Computed values

Compound; Symmetry; System; lab value; Method; Remark; Result
low cristobalite (silica); -; (101) face, film 4.1 angstroms in thickness; SiO2 (phase not stated): mean surface energy 0.287 J/m² (surface free energy in vacuo); r2SCAN meta-GGA; -; surface formation energy 0.6 J/m2
cubic spinel zinc gallate; -; Ir-for-Zn substitution (IrZn), 1 in every 4 substituted; -; WC; -; "computed widest band gap in the vicinity of the Fermi level 1.135 eV; computed ε(lowest unoccupied) − ε(highest occupied) 0.000 eV"
CoFe; Pm-3m; (110) face, film 4.0 angstroms in thickness; -; EAM (force field); -; surface formation energy 1.8 J/m2
U2Fe2Sn; P4/mbm; (100) face, film 7.2 angstroms in thickness; -; DFT-LDA; doubtful; E_vac − E_F 3.5 eV
Ta4V4FeCo3; P422; -; -; HSE12; doubtful: the cell isn't fully relaxed; cell volume per atom 14 Å³ per atom
Ta5Nb5C2N3; P3m1; -; -; r2SCAN+SOC; -; ΔE_f -0.8 eV/atom
Zr8ZnN4; P-1; neutral interstitial Zn (Zn_i), 26-atom simulation cell; -; DFT (PBEsol); doubtful: it relaxed to a cell whose proportions differ from the given one's by over 8%; density of states N(E) averaged over approximately E_F ± 0.4 eV 0.498 states/eV per atom
La3FeGa3Ge2; P-62m; (10-10) surface, 18.5 Å film; -; r2SCAN+rVV10; -; surface formation energy 1.0 J/m2